First-principles data

PET-OMat-S (machine-learned potential) gives Ni8P (#139) a G_Hill of 59.67 GPa, an isotropic Young's modulus in the Voigt–Reuss–Hill (VRH) scheme of 163.1 GPa, an elastic tensor component C11 of 317.4 GPa, an elastic tensor component C12 of 108.5 GPa, an elastic tensor component C13 of 182.7 GPa and an elastic tensor component C33 of 252.8 GPa. hybrid DFT (HSE06) predicts that Cm3CdO4 (Pm-3m) (remark: not the ground state) has a G_Hill of 43.45 GPa, an isotropic Young's modulus in the Voigt–Reuss–Hill (VRH) scheme of 116.7 GPa, a largest single-site spin moment (m_max) of 6.597 Bohr magnetons, an enthalpy of mixing ΔH_mix from the Fm-3m end members CmO and CdO of -14.29 meV/atom, a VRH Poisson's ratio of 0.343 and a longitudinal acoustic velocity (polycrystalline average) of 3.844 km/s. MACE-MPA-0 (machine-learned potential) predicts that HfTiFeIr (#216) has a G_Hill of 65.48 GPa, an isotropic Young's modulus in the Voigt–Reuss–Hill (VRH) scheme of 174.4 GPa, an elastic tensor component C11 of 250.5 GPa, an elastic tensor component C12 of 134.5 GPa, an elastic tensor component C44 of 70.99 GPa and a VRH Poisson's ratio of 0.332. MACE-MPA-0 (machine-learned potential) gives HfZr2SnO8 (#111) a G_Hill of 42.23 GPa, an isotropic Young's modulus in the Voigt–Reuss–Hill (VRH) scheme of 119.1 GPa, an ω_max(Γ) of the simulation cell of 712.7 cm⁻¹, a ΔE_mix vs. P-43m Zr3SnO8 and P-43m Hf3SnO8 of 1.917 meV/atom, a VRH Poisson's ratio of 0.410 and a longitudinal acoustic velocity (polycrystalline average) of 6.161 km/s.